Relaxed structures from a DFT study of these cases:
- As on Ga's site with added H near the interface of Al2O3 on As-terminated In0.5Ga0.5As(001)
- As on Ga's site near the interface of Al2O3 on As-terminated In0.5Ga0.5As(001)

They can include metastable forms and reference structures, such as a clean host or a free molecule. Learned potentials proposed many of the starting structures, and made any amorphous part.

A periodic cell (Al58As57Ga23H5In24O81, charge +2, net moment 1 μB), relaxed in r2SCAN:
248
Lattice="11.849 0 0 0 11.7451 0 -0.5169 -0.4714 31.2563" pbc="T T T"
As 0.915 0.738 0.237
As 7.942 2.067 0.234
As 4.127 4.702 0.202
As 8.147 7.722 0.266
As 10.647 4.859 0.4
H 5.218 5.746 0.384
As 0.665 6.525 0.466
As 9.594 9.711 0.631
As 3.988 9.937 0.647
In 11.797 2.786 1.559
Ga 8.532 0.026 1.742
In 5.744 2.979 1.671
In 5.975 8.64 1.69
Ga 2.616 11.674 1.742
Ga 2.586 5.698 1.864
Ga 9.033 5.953 1.887
In 11.676 8.623 1.87
As 4.146 1.401 3.084
As 10.086 1.42 3.1
As 7.4 4.449 3.105
As 4.12 7.246 3.11
As 1.408 4.14 3.305
As 1.414 10.138 3.27
As 7.319 10.223 3.276
As 10.155 7.318 3.532
Ga 8.701 2.865 4.583
In 5.729 5.793 4.643
In 11.611 11.663 4.644
In 5.673 -0.049 4.675
Ga 2.858 2.801 4.712
Ga 2.817 8.692 4.69
In 11.73 5.677 4.793
Ga 8.703 8.797 4.811
As 1.434 1.334 6.118
As 7.341 1.406 6.088
As 4.191 4.294 6.15
As 10.029 4.261 6.162
As 1.471 7.225 6.167
As 7.292 7.274 6.151
As 4.137 10.185 6.154
As 10.089 10.235 6.215
Ga 2.767 -0.112 7.623
Ga 8.694 -0.044 7.606
In 5.776 2.833 7.632
In 11.68 2.804 7.6
Ga 2.81 5.752 7.61
Ga 8.671 5.785 7.593
In 11.694 8.701 7.627
In 5.732 8.736 7.655
As 4.156 1.354 9.081
As 10.067 1.37 9.082
As 1.421 4.3 9.055
As 7.332 4.335 9.097
As 4.144 7.215 9.076
As 10.044 7.244 9.062
As 1.421 10.182 9.102
As 7.348 10.226 9.079
Ga 2.784 2.836 10.518
Ga 8.711 2.853 10.517
In 11.62 5.734 10.511
Ga 2.776 8.668 10.52
Ga 8.7 8.745 10.543
In 5.764 -0.085 10.588
In 11.659 -0.095 10.561
In 5.709 5.771 10.584
As 1.397 1.424 11.997
As 7.36 1.442 12.035
As 10.064 4.251 12.022
As 1.35 7.224 11.951
As 7.318 7.265 11.999
As 4.198 10.08 11.968
As 10.071 10.201 12.04
As 4.117 4.274 12.053
Ga 2.781 -0.165 13.269
Ga 8.661 5.744 13.393
Ga 2.679 5.766 13.419
Ga 8.768 0.015 13.489
In -0.199 8.676 13.481
In -0.189 2.842 13.576
In 5.811 2.923 13.56
In 5.772 8.683 13.583
As 4.243 1.162 14.762
As 1.421 10.255 14.8
As 4.02 7.157 14.893
As 9.97 7.169 14.861
As 7.427 10.295 14.896
As 1.335 4.396 15.05
As 7.337 4.462 15.066
As 10.136 1.378 15.153
H 1.446 1.576 15.239
As 2.522 2.23 16.15
Ga 8.766 8.773 16.316
Ga 2.854 8.868 16.251
In 5.693 -0.228 16.456
Ga 8.703 2.959 16.479
In 5.462 5.704 16.544
In 11.497 5.837 16.512
In -0.149 11.459 16.601
As 6.561 7.94 17.506
As 0.764 7.996 17.513
As 4.405 3.456 17.573
As 2.138 0.408 17.795
H 8.442 0.385 17.777
As 7.322 1.408 17.796
As 4.659 9.57 17.872
As 10.62 9.441 17.953
As 9.991 4.503 18.242
H 1.099 7.715 18.964
Al 3.002 3.935 19.404
O 9.608 -0.256 19.73
O 1.401 4.646 19.737
O 6.873 5.874 19.809
O 0.007 1.941 19.922
Al -0.168 3.732 19.859
Al 6.914 7.828 19.904
Al 8.628 5.694 19.967
Al 1.581 1.044 20.075
Al 7.45 1.747 20.237
O 6.941 9.602 20.177
O 4.513 0.31 20.326
O 8.768 7.468 20.389
Al 10.405 1.039 20.485
O 9.137 2.325 20.509
O 2.755 2.456 20.53
O 3.825 5.136 20.509
Al 8.336 10.656 20.509
Al 5.635 10.797 20.646
O 6.038 2.778 20.697
Al 4.462 1.912 20.798
Al 5.47 5.732 20.859
O 7.129 0.151 20.958
Al 2.128 5.821 21.021
O 5.45 7.497 21.079
O 1.156 -0.143 21.261
O 2.636 7.491 21.408
O 11.15 3.836 21.588
O 8.735 4.943 21.596
O 0.382 6.372 21.59
Al 9.851 8.224 21.647
O -0.299 8.874 21.835
O 9.135 9.85 21.866
Al 9.329 3.309 22.008
Al 4.141 8.292 22.017
O 4.737 10.007 22.025
O 10.512 0.731 22.263
O 6.223 5.114 22.393
Al 1.082 7.83 22.393
Al 0.662 10.383 22.359
O 4.363 2.638 22.504
Al 6.145 3.319 22.453
O 1.988 4.757 22.494
O 7.765 2.528 22.6
Al 0.179 4.976 22.622
Al 2.711 3.228 22.856
Al 7.915 5.886 22.912
O 9.29 7.143 22.976
O 1.936 9.373 23.038
Al 9.738 10.823 23.21
Al 11.401 1.833 23.34
O 1.235 2.413 23.336
Al 4.785 10.948 23.584
O 5.881 0.726 23.725
O 10.076 2.979 23.669
O 4.098 7.692 23.723
O 11.416 10.714 23.806
O 8.47 0.002 23.989
Al 7.468 1.456 23.986
O 3.528 0.485 24.131
O 1.227 7.273 24.1
O 7.091 7.053 24.209
O 6.1 3.129 24.299
O 11.441 5.141 24.312
Al 4.635 1.904 24.445
O 8.298 4.833 24.373
O 6.132 9.992 24.375
O 9.061 9.424 24.523
Al 8.812 7.701 24.609
Al 2.576 8.538 24.577
O 3.225 3.284 24.65
Al 5.401 7.167 24.78
Al 9.944 4.28 24.892
O 3.761 9.936 24.862
O -0.064 1.376 25.026
Al 7.718 10.433 24.957
Al 6.675 4.595 25.106
Al 1.494 2.355 25.242
O 5.122 5.462 25.273
Al 0.813 6.045 25.327
Al -0.142 -0.323 25.394
Al 3.011 -0.332 25.682
O 7.897 1.637 25.784
Al 3.616 4.602 25.829
O 2.475 5.873 25.947
O 9.571 6.936 25.942
O 1.343 10.708 25.95
Al 5.323 9.825 25.995
O 2.446 1.27 26.293
O 4.939 1.93 26.264
O 0.965 3.665 26.252
O 5.337 8.065 26.318
O 9.853 3.429 26.435
O 2.231 8.406 26.353
O 10.302 -0.012 26.475
Al 9.531 1.631 26.575
O 7.111 10.245 26.596
Al 6.559 2.286 26.754
O 6.814 4.051 26.75
O 0.294 6.664 26.92
O 4.409 11.078 26.89
Al 10.582 7.512 27.23
O 11.144 9.207 27.272
Al 1.13 9.521 27.36
Al 3.498 2.004 27.538
O 3.517 3.822 27.457
Al 2.143 6.933 27.487
Al 1.092 3.626 27.99
Al 5.213 7.576 28.042
Al 10.611 10.782 27.986
Al 9.687 3.672 28.279
Al 6.754 4.797 28.348
O 3.837 6.489 28.255
Al 7.68 9.991 28.261
O 9.378 1.895 28.351
O 6.895 1.98 28.42
O 6.59 6.534 28.427
O 8.381 8.432 28.369
O 0.446 11.092 28.395
O 1.845 2.102 28.623
O 11.341 4.073 28.688
O 1.681 5.261 28.701
O 1.762 8.396 28.708
O 9.043 11.079 28.729
Al 4.748 11.195 28.65
O 8.461 4.869 28.76
O 10.32 6.727 28.822
O 4.693 9.103 28.793
O 4.442 1.302 28.91
Al 3.621 4.852 28.978
O 6.535 11.137 29.023
Al 8.428 6.82 29.068
Al 8.008 0.779 29.198
O 5.422 4.056 29.224
O 2.955 10.997 29.172
Al 1.538 0.434 29.346
Al -0.099 5.712 29.321
Al 3.058 9.24 29.563
Al 5.672 2.314 29.694
H 9.489 9.426 30.453

A periodic cell (Al58As57Ga23H5In24O81, charge +3), relaxed in r2SCAN:
248
Lattice="11.849 0 0 0 11.7451 0 -0.5169 -0.4714 31.2563" pbc="T T T"
As 7.948 2.072 0.219
As 4.118 4.717 0.182
As 0.595 6.531 0.224
As 8.289 7.797 0.198
As 0.924 0.708 0.282
As 10.621 4.828 0.307
H 5.204 5.764 0.378
As 9.715 9.796 0.608
As 3.738 9.508 0.936
In 6.206 8.893 1.413
In -0.027 2.827 1.541
In 5.695 2.981 1.607
Ga 8.581 0.09 1.735
Ga 2.454 5.777 1.67
Ga 9.086 5.953 1.837
In 11.746 8.581 1.791
Ga 2.558 11.624 1.852
As 3.867 7.614 2.66
As 7.377 4.489 2.994
As 4.136 1.407 3.052
As 10.075 1.528 3.087
As 1.417 4.241 3.24
As 1.252 10.203 3.335
As 7.356 10.301 3.255
As 10.17 7.351 3.472
Ga 2.85 2.87 4.632
Ga 8.668 2.942 4.573
In 5.879 5.842 4.642
Ga 2.722 8.779 4.644
In 5.667 -0.006 4.659
In 11.531 0.057 4.691
In 11.722 5.719 4.769
Ga 8.752 8.859 4.756
As 4.17 4.424 6.039
As 1.439 1.433 6.087
As 7.319 1.468 6.061
As 10.012 4.322 6.141
As 1.455 7.276 6.135
As 7.317 7.397 6.135
As 4.108 10.226 6.103
As 10.063 10.301 6.218
Ga 2.762 -0.043 7.583
Ga 8.661 0.018 7.607
In 5.757 2.937 7.575
In 11.668 2.87 7.594
Ga 2.799 5.831 7.59
Ga 8.673 5.844 7.589
In 5.698 8.814 7.643
In 11.694 8.768 7.611
As 4.146 1.441 9.025
As 1.417 4.369 9.029
As 10.039 7.315 9.041
As 10.056 1.425 9.063
As 7.317 4.399 9.072
As 4.14 7.271 9.059
As 1.419 10.256 9.072
As 7.322 10.288 9.069
Ga 2.773 2.894 10.5
Ga 8.698 2.907 10.501
In 11.612 5.796 10.499
Ga 2.766 8.733 10.5
Ga 8.684 8.803 10.534
In 5.742 -0.002 10.566
In 11.649 -0.041 10.552
In 5.697 5.824 10.581
As 1.343 7.287 11.929
As 4.189 10.145 11.942
As 1.39 1.479 11.979
As 7.349 1.497 12.021
As 4.106 4.322 12.039
As 10.056 4.304 11.999
As 7.312 7.314 11.987
As 10.062 10.249 12.025
Ga 2.767 -0.116 13.258
Ga 2.662 5.817 13.404
Ga 8.652 5.788 13.387
Ga 8.755 0.059 13.479
In -0.213 8.717 13.478
In -0.197 2.898 13.564
In 5.797 2.966 13.559
In 5.759 8.738 13.564
As 4.235 1.196 14.758
As 1.415 10.295 14.785
As 4.013 7.203 14.872
As 9.964 7.201 14.86
As 7.418 10.332 14.886
As 1.333 4.444 15.037
As 10.132 1.419 15.133
As 7.333 4.497 15.061
H 1.437 1.624 15.246
As 2.522 2.261 16.156
Ga 2.846 8.904 16.245
Ga 8.753 8.804 16.311
In 5.684 -0.201 16.454
Ga 8.701 2.989 16.478
In 5.448 5.742 16.525
In 11.49 5.862 16.517
In -0.156 -0.25 16.585
As 0.758 8.029 17.502
As 6.555 7.958 17.512
As 4.389 3.492 17.564
As 2.133 0.426 17.788
H 8.44 0.404 17.759
As 7.321 1.429 17.788
As 10.614 9.477 17.939
As 4.657 9.593 17.871
As 10.001 4.504 18.253
H 1.1 7.764 18.954
Al 2.995 3.928 19.42
O 9.587 -0.267 19.735
O 1.394 4.633 19.773
O 6.862 5.859 19.824
O 0.004 1.924 19.943
Al -0.172 3.717 19.891
Al 6.902 7.806 19.915
Al 8.62 5.675 19.976
Al 1.583 1.027 20.082
Al 7.447 1.73 20.233
O 6.926 9.577 20.198
O 4.488 0.281 20.343
O 8.764 7.449 20.385
Al 10.398 1.02 20.489
O 9.134 2.308 20.524
O 2.759 2.441 20.533
O 3.819 5.113 20.537
Al 8.32 10.636 20.513
O 6.03 2.753 20.709
Al 5.616 10.771 20.652
Al 4.456 1.884 20.814
Al 5.462 5.709 20.88
O 7.111 0.134 20.95
Al 2.118 5.793 21.063
O 5.437 7.473 21.103
O 1.162 -0.168 21.267
O 2.616 7.461 21.451
O 11.155 3.807 21.628
O 8.726 4.915 21.604
Al 9.843 8.201 21.644
O 0.371 6.331 21.657
O -0.301 8.844 21.837
O 9.131 9.829 21.865
Al 9.328 3.286 22.026
Al 4.124 8.262 22.044
O 4.723 9.976 22.04
O 10.513 0.699 22.269
O 6.217 5.084 22.415
Al 1.057 7.798 22.44
Al 0.668 10.35 22.355
O 4.362 2.597 22.523
Al 6.141 3.287 22.466
O 2.004 4.74 22.541
O 7.764 2.507 22.618
Al 0.192 4.931 22.688
Al 2.718 3.204 22.878
Al 7.907 5.85 22.924
O 9.268 7.116 22.968
O 1.933 9.343 23.062
Al 9.75 10.814 23.191
Al 11.409 1.807 23.338
O 1.238 2.397 23.341
Al 4.779 10.911 23.595
O 5.886 0.684 23.732
O 10.078 2.945 23.692
O 4.079 7.662 23.759
O 11.416 10.665 23.805
O 8.471 -0.034 23.982
Al 7.476 1.421 23.988
O 3.529 0.436 24.159
O 7.085 7.013 24.248
O 1.158 7.292 24.18
O 6.089 3.092 24.318
O 8.29 4.801 24.392
O -0.403 5.104 24.384
O 6.119 9.946 24.387
Al 4.639 1.855 24.455
O 9.06 9.39 24.534
Al 8.82 7.67 24.601
Al 2.557 8.517 24.608
O 3.228 3.227 24.675
Al 5.391 7.142 24.809
Al 9.933 4.241 24.918
O 3.763 9.896 24.897
Al 7.712 10.397 24.937
O -0.032 1.308 25.003
Al 6.651 4.571 25.11
Al 1.51 2.287 25.257
O 5.09 5.437 25.294
Al -0.125 -0.382 25.39
Al 0.725 6.09 25.429
Al 3.01 -0.389 25.714
O 7.926 1.602 25.781
Al 3.577 4.565 25.838
O 9.66 6.923 25.898
O 2.403 5.814 25.982
Al 5.322 9.796 26.015
O 1.347 10.632 25.966
O 2.455 1.2 26.329
O 4.965 1.814 26.268
O 0.979 3.541 26.316
O 5.344 8.042 26.362
O 2.23 8.335 26.391
O 10.366 -0.015 26.518
O 9.847 3.399 26.463
Al 9.551 1.607 26.593
O 7.119 10.236 26.589
Al 6.575 2.235 26.738
O 6.793 4.007 26.752
O 4.36 10.957 26.991
O 0.252 6.607 27.142
Al 10.352 7.643 27.322
O 11.174 9.218 27.331
O 3.579 3.743 27.444
Al 1.161 9.458 27.407
Al 3.542 1.926 27.542
Al 2.206 6.879 27.525
Al 1.117 3.514 28.041
Al 10.707 10.815 28.034
Al 5.223 7.532 28.076
O 3.882 6.413 28.248
O 8.542 8.358 28.161
Al 7.765 9.934 28.209
Al 9.704 3.636 28.317
Al 6.754 4.757 28.343
O 6.917 1.884 28.396
O 9.408 1.85 28.381
O 6.622 6.513 28.446
O 0.564 11.04 28.453
O 1.914 2.023 28.692
O 11.365 4.063 28.659
O 1.762 5.162 28.678
O 9.098 11.029 28.736
Al 4.78 11.085 28.739
O 8.451 4.82 28.757
O 10.246 6.689 28.827
O 1.82 8.336 28.758
O 4.474 1.211 28.925
O 4.717 8.998 28.938
Al 3.641 4.769 28.961
Al -0.04 5.791 28.952
Al 8.426 6.769 29.047
O 6.592 11.012 29.05
Al 8.042 0.721 29.202
O 5.45 3.989 29.231
Al 1.638 0.364 29.451
O 3.058 10.891 29.462
Al 5.707 2.245 29.669
Al 3.089 9.106 29.716
H 9.606 9.522 30.432

A periodic cell (Al58As57Ga23H5In24O81, net moment 1 μB), relaxed in r2SCAN:
248
Lattice="11.849 0 0 0 11.7451 0 -0.5169 -0.4714 31.2563" pbc="T T T"
As 0.919 0.735 0.214
As 4.113 4.719 0.195
As 8.103 7.719 0.241
As 7.97 2.059 0.257
As 10.625 4.825 0.39
H 5.235 5.725 0.4
As 0.652 6.502 0.499
As 3.463 9.359 0.635
As 9.59 9.689 0.628
In 5.789 8.715 1.543
In 11.786 2.755 1.554
In 5.711 2.93 1.64
Ga 2.642 11.475 1.599
Ga 8.543 0.001 1.725
Ga 8.98 5.927 1.843
Ga 2.607 5.734 1.888
In 11.677 8.617 1.872
As 4.095 1.315 3
As 10.081 1.387 3.108
As 7.364 4.404 3.09
As 4.174 7.198 3.17
As 7.252 10.178 3.186
As 1.403 4.128 3.276
As 1.383 10.137 3.293
As 10.116 7.283 3.494
Ga 8.677 2.834 4.554
In 5.65 11.667 4.614
Ga 2.832 2.743 4.651
In 5.702 5.717 4.668
Ga 2.799 8.65 4.659
Ga 8.636 8.757 4.744
In 11.582 11.627 4.659
In 11.699 5.647 4.759
As 1.402 1.327 6.104
As 7.306 1.37 6.061
As 4.146 4.219 6.148
As 9.999 4.234 6.141
As 1.434 7.197 6.146
As 7.265 7.238 6.136
As 4.113 10.169 6.123
As 10.017 10.193 6.185
Ga 2.753 -0.112 7.574
Ga 8.65 -0.073 7.586
In 5.742 2.78 7.617
In 11.642 2.787 7.582
Ga 2.77 5.72 7.581
Ga 8.651 5.763 7.565
In 5.702 8.715 7.615
In 11.645 8.67 7.587
As 1.383 4.276 9.048
As 4.107 7.201 9.048
As 10.011 7.214 9.044
As 1.377 10.2 9.031
As 4.128 1.319 9.085
As 10.023 1.352 9.074
As 7.293 4.31 9.067
As 7.306 10.201 9.067
Ga 2.748 8.722 10.437
In 11.633 -0.11 10.539
Ga 2.761 2.822 10.498
Ga 8.654 2.839 10.504
In 11.58 5.709 10.493
Ga 8.672 8.721 10.51
In 5.744 -0.106 10.589
In 5.666 5.737 10.551
As 1.291 7.322 11.837
As 1.391 1.396 11.992
As 10.023 4.22 12.012
As 7.272 7.239 11.966
As 4.159 10.077 11.973
As 10.029 10.189 12.009
As 7.308 1.438 12.054
As 4.067 4.265 12.05
Ga 2.654 5.914 13.245
Ga 2.751 -0.176 13.311
Ga 8.596 5.716 13.368
Ga 8.774 0.019 13.471
In -0.217 2.785 13.542
In 11.594 8.678 13.462
In 5.71 2.869 13.598
In 5.745 8.66 13.561
As 1.067 4.749 14.741
As 9.87 7.193 14.827
As 1.39 10.214 14.803
As 4.191 1.094 14.888
As 3.988 7.129 14.877
As 7.417 10.275 14.86
As 7.311 4.391 15.051
As 10.166 1.342 15.169
H 2.064 4.011 15.606
Ga 2.846 8.847 16.245
Ga 8.712 8.769 16.302
Ga 8.741 2.94 16.472
In 5.452 5.64 16.485
In 11.359 5.929 16.52
In 5.728 11.436 16.465
As 2.677 2.087 16.572
In -0.087 11.455 16.629
As 6.542 7.883 17.504
As 0.723 8.017 17.528
As 4.505 3.308 17.739
H 8.506 0.351 17.76
As 7.368 1.354 17.788
As 4.628 9.521 17.885
As 10.572 9.455 17.933
As 2.231 0.123 17.969
As 10.004 4.512 18.287
H 1.015 7.684 18.978
Al 3.028 3.925 19.45
O 1.439 4.659 19.745
O 9.657 -0.23 19.751
O 6.911 5.878 19.831
O 0.049 1.957 19.918
Al -0.137 3.754 19.874
Al 6.944 7.84 19.896
Al 8.667 5.71 19.997
Al 1.606 1.029 20.122
Al 7.503 1.744 20.221
O 6.978 9.622 20.157
O 4.581 0.343 20.325
O 8.788 7.489 20.409
Al 10.448 1.065 20.507
O 9.174 2.346 20.528
O 3.864 5.154 20.513
Al 8.383 10.666 20.504
O 2.769 2.457 20.588
O 6.119 2.793 20.708
Al 5.69 10.825 20.661
Al 4.521 1.957 20.762
Al 5.509 5.749 20.878
O 7.186 0.161 20.98
Al 2.165 5.841 21.025
O 5.486 7.516 21.084
O 1.143 -0.098 21.346
O 2.671 7.514 21.398
O 11.193 3.84 21.607
O 8.775 4.959 21.626
O 0.423 6.379 21.59
Al 9.87 8.243 21.666
O -0.276 8.884 21.844
O 9.161 9.872 21.879
Al 9.364 3.322 22.036
Al 4.176 8.318 22.012
O 4.777 10.033 22.026
O 10.525 0.763 22.288
O 6.259 5.13 22.408
Al 1.115 7.846 22.38
Al 0.667 10.391 22.4
O 4.418 2.671 22.485
Al 6.194 3.33 22.464
O 2.038 4.775 22.492
O 7.814 2.55 22.642
Al 0.227 4.985 22.635
Al 2.753 3.231 22.833
Al 7.946 5.902 22.935
O 9.316 7.164 22.993
O 1.966 9.391 23.028
Al 9.749 10.853 23.226
O 1.263 2.456 23.335
Al 11.438 1.86 23.351
Al 4.816 10.978 23.59
O 5.911 0.752 23.74
O 10.119 3.008 23.696
O 4.132 7.714 23.714
O 11.419 10.716 23.83
O 8.492 0.031 24.018
Al 7.492 1.487 24.024
O 3.557 0.519 24.126
O 1.264 7.293 24.077
O 7.115 7.076 24.216
O 6.132 3.148 24.31
O -0.376 5.17 24.316
O 8.326 4.855 24.398
O 6.16 10.018 24.379
Al 4.666 1.932 24.462
O 9.075 9.445 24.529
O 3.263 3.302 24.643
Al 8.832 7.723 24.625
Al 2.61 8.562 24.564
Al 5.424 7.185 24.785
O 3.79 9.967 24.85
Al 9.98 4.307 24.921
O -0.005 1.382 25.016
Al 7.739 10.456 24.975
Al 6.7 4.609 25.125
Al 1.534 2.377 25.241
O 5.146 5.48 25.273
Al 0.838 6.092 25.319
Al -0.12 -0.302 25.411
Al 3.041 -0.304 25.681
O 7.91 1.66 25.82
Al 3.635 4.623 25.833
O 2.494 5.892 25.936
O 9.597 6.954 25.949
O 1.377 10.73 25.929
Al 5.345 9.847 26
O 2.483 1.295 26.296
O 4.966 1.961 26.276
O 0.99 3.675 26.254
O 5.351 8.089 26.313
O 2.259 8.427 26.319
O 10.329 0.033 26.488
O 9.876 3.454 26.462
Al 9.54 1.664 26.617
O 7.132 10.254 26.606
Al 6.576 2.311 26.799
O 6.832 4.073 26.769
O 0.313 6.713 26.894
O 4.437 11.107 26.882
Al 10.6 7.544 27.244
O 11.162 9.245 27.255
Al 1.158 9.545 27.34
O 3.531 3.851 27.462
Al 2.158 6.969 27.483
Al 3.517 2.031 27.558
Al 1.12 3.657 27.991
Al 5.224 7.612 28.048
Al 10.643 10.814 27.999
O 3.854 6.518 28.238
Al 9.711 3.698 28.329
Al 7.713 10.006 28.271
O 9.397 1.922 28.384
Al 6.772 4.84 28.36
O 6.608 6.576 28.409
O 8.436 8.45 28.352
O 0.487 11.122 28.365
O 6.917 2.011 28.461
O 1.871 2.128 28.624
O 11.373 4.097 28.698
O 1.694 5.304 28.691
O 1.787 8.436 28.658
O 9.068 11.104 28.729
Al 4.769 11.21 28.654
O 8.482 4.909 28.758
O 10.361 6.749 28.831
O 4.715 9.15 28.78
O 4.476 1.33 28.912
Al 3.639 4.891 28.988
O 6.563 11.154 29.023
Al 8.458 6.85 29.096
Al 8.019 0.792 29.236
O 5.438 4.096 29.224
O 2.989 11.032 29.178
Al 1.565 0.452 29.354
Al -0.072 5.729 29.362
Al 3.07 9.269 29.586
Al 5.679 2.355 29.735
H 9.524 9.415 30.462

A periodic cell (Al58As57Ga23H5In24O81, charge +1), relaxed in r2SCAN:
248
Lattice="11.849 0 0 0 11.7451 0 -0.5169 -0.4714 31.2563" pbc="T T T"
As 0.909 0.75 0.222
As 4.138 4.732 0.223
As 7.953 2.091 0.26
As 8.106 7.76 0.257
As 10.643 4.864 0.408
H 5.249 5.753 0.419
As 0.666 6.529 0.508
As 3.454 9.372 0.645
As 9.588 9.72 0.644
In 11.792 2.777 1.558
In 5.78 8.742 1.557
Ga 2.632 11.49 1.604
In 5.712 2.956 1.693
Ga 8.515 0.024 1.753
Ga 2.614 5.745 1.909
Ga 8.992 5.964 1.861
In 11.678 8.637 1.889
As 4.085 1.329 3.011
As 10.073 1.413 3.11
As 7.375 4.44 3.111
As 4.17 7.22 3.187
As 7.237 10.198 3.208
As 1.4 4.144 3.29
As 1.378 10.16 3.305
As 10.119 7.312 3.515
In 5.637 -0.056 4.632
Ga 8.673 2.856 4.57
Ga 2.828 2.76 4.663
In 5.698 5.74 4.684
Ga 2.788 8.669 4.672
In 11.57 11.646 4.664
In 11.7 5.667 4.769
Ga 8.633 8.78 4.759
As 1.393 1.343 6.109
As 7.301 1.389 6.072
As 7.262 7.258 6.148
As 4.099 10.19 6.136
As 4.143 4.235 6.156
As 9.997 4.26 6.153
As 1.428 7.216 6.16
As 10.013 10.213 6.196
Ga 2.736 -0.094 7.589
Ga 8.642 -0.059 7.591
In 5.738 2.8 7.626
In 11.636 2.801 7.588
Ga 2.769 5.736 7.585
Ga 8.642 5.783 7.582
In 5.687 8.729 7.619
In 11.637 8.689 7.599
As 1.382 4.292 9.046
As 1.367 10.213 9.046
As 4.12 1.342 9.094
As 10.014 1.366 9.071
As 7.29 4.323 9.077
As 4.102 7.214 9.053
As 10.002 7.239 9.064
As 7.289 10.212 9.066
Ga 2.746 8.735 10.443
In 11.614 -0.095 10.541
Ga 2.753 2.848 10.507
Ga 8.654 2.846 10.506
In 11.581 5.718 10.493
Ga 8.633 8.731 10.522
In 5.729 -0.098 10.59
In 5.665 5.758 10.554
As 1.294 7.327 11.834
As 1.378 1.412 11.981
As 7.294 1.448 12.05
As 10.029 4.223 12.007
As 7.259 7.242 11.991
As 4.159 10.083 11.98
As 9.983 10.221 12.004
As 4.061 4.3 12.06
Ga 2.744 -0.153 13.286
Ga 2.669 5.962 13.278
Ga 8.604 5.703 13.368
In 11.53 8.656 13.405
Ga 8.698 0.009 13.5
In -0.208 2.801 13.54
In 5.697 2.882 13.588
In 5.738 8.678 13.593
As 1.092 4.746 14.743
As 1.329 10.207 14.695
As 9.878 7.171 14.819
As 4.22 1.066 14.864
As 4.011 7.148 14.934
As 7.44 10.226 14.929
As 7.322 4.366 15.042
As 10.149 1.365 15.16
H 2.112 4.039 15.602
Ga 2.727 8.855 16.166
Ga 8.695 8.631 16.387
As 2.754 2.094 16.517
Ga 8.684 2.893 16.495
In 11.341 5.871 16.502
In 5.693 11.341 16.504
In -0.172 11.352 16.511
In 5.586 5.712 16.552
As 0.693 7.966 17.485
As 6.548 7.98 17.469
As 4.539 3.348 17.705
H 8.49 0.316 17.783
As 7.34 1.305 17.82
As 2.171 0.138 17.932
As 10.586 9.42 17.937
As 3.905 10.075 17.958
As 9.987 4.458 18.261
H 1.08 7.69 18.924
Al 3.041 3.937 19.414
O 9.671 -0.244 19.747
O 1.441 4.651 19.728
O 6.891 5.889 19.818
Al 6.93 7.863 19.841
O 0.081 1.92 19.887
Al -0.119 3.722 19.854
Al 8.642 5.719 19.968
Al 1.645 1.012 20.147
O 6.954 9.654 20.147
Al 7.513 1.748 20.252
O 4.612 0.349 20.36
O 8.794 7.49 20.393
Al 10.463 1.051 20.502
O 9.194 2.337 20.524
O 2.792 2.435 20.487
O 3.861 5.158 20.497
Al 8.391 10.662 20.503
O 6.12 2.797 20.713
Al 5.727 10.858 20.75
Al 4.522 1.97 20.767
Al 5.499 5.774 20.873
O 7.224 0.17 21.033
Al 2.166 5.839 21.012
O 5.472 7.541 21.062
O 1.188 -0.114 21.36
O 2.672 7.51 21.402
O 11.209 3.828 21.585
O 8.78 4.964 21.6
O 0.42 6.378 21.58
Al 9.877 8.233 21.655
O -0.27 8.882 21.848
O 9.164 9.86 21.875
Al 9.374 3.329 22.021
Al 4.172 8.326 22.019
O 4.783 10.041 22.06
O 10.558 0.756 22.28
O 6.259 5.147 22.399
Al 1.119 7.839 22.385
Al 0.676 10.384 22.41
O 4.395 2.699 22.478
Al 6.19 3.348 22.463
O 2.039 4.784 22.488
O 7.816 2.563 22.63
Al 0.225 4.984 22.624
Al 2.766 3.278 22.915
Al 7.95 5.906 22.919
O 9.32 7.162 22.989
O 1.976 9.384 23.036
Al 9.751 10.829 23.233
Al 11.449 1.861 23.35
O 1.277 2.469 23.36
Al 4.813 10.985 23.618
O 5.913 0.766 23.732
O 10.128 3.012 23.68
O 4.138 7.719 23.723
O 11.424 10.709 23.836
O 8.503 0.03 24.014
Al 7.504 1.487 24.007
O 1.27 7.286 24.083
O 3.565 0.528 24.152
O 7.12 7.076 24.218
O 6.128 3.164 24.306
O -0.368 5.166 24.312
O 8.333 4.857 24.384
O 6.164 10.037 24.401
Al 4.678 1.937 24.48
O 9.075 9.444 24.529
Al 8.837 7.72 24.622
Al 2.615 8.56 24.573
O 3.279 3.318 24.678
Al 5.433 7.196 24.794
Al 9.983 4.308 24.91
O 3.791 9.97 24.869
O -0.011 1.381 25.021
Al 7.749 10.464 24.989
Al 6.709 4.624 25.124
Al 1.522 2.373 25.27
O 5.156 5.493 25.289
Al 0.842 6.088 25.326
Al -0.122 -0.306 25.416
Al 3.043 -0.301 25.701
O 7.918 1.668 25.807
Al 3.653 4.638 25.864
O 1.377 10.737 25.942
O 2.497 5.893 25.952
O 9.601 6.958 25.951
Al 5.353 9.855 26.02
O 2.485 1.3 26.316
O 4.975 1.967 26.288
O 0.987 3.678 26.274
O 5.361 8.096 26.327
O 2.258 8.428 26.327
O 10.327 0.03 26.493
O 9.881 3.458 26.454
Al 9.548 1.666 26.611
O 7.143 10.266 26.622
Al 6.59 2.319 26.792
O 6.844 4.083 26.768
O 0.316 6.708 26.904
O 4.442 11.114 26.9
Al 10.605 7.545 27.246
O 11.165 9.247 27.262
Al 1.159 9.547 27.348
O 3.542 3.855 27.484
Al 2.161 6.973 27.492
Al 3.523 2.036 27.573
Al 1.12 3.66 28.012
Al 10.645 10.816 28.006
Al 5.23 7.617 28.062
Al 9.714 3.707 28.314
O 3.86 6.52 28.252
Al 7.717 10.014 28.286
O 9.403 1.93 28.38
Al 6.78 4.844 28.364
O 6.614 6.58 28.43
O 8.436 8.459 28.368
O 0.488 11.123 28.377
O 6.927 2.013 28.452
O 1.876 2.134 28.642
O 11.37 4.104 28.709
O 1.699 5.303 28.714
O 1.791 8.439 28.668
O 9.075 11.112 28.745
Al 4.774 11.216 28.671
O 8.488 4.912 28.768
O 10.362 6.757 28.839
O 4.719 9.155 28.795
O 4.481 1.336 28.927
Al 3.644 4.895 29.007
O 6.569 11.163 29.04
Al 8.463 6.858 29.105
Al 8.027 0.802 29.237
O 5.452 4.097 29.239
O 2.992 11.039 29.193
Al 1.564 0.456 29.364
Al -0.073 5.736 29.37
Al 3.071 9.276 29.595
Al 5.697 2.355 29.726
H 9.506 9.45 30.475
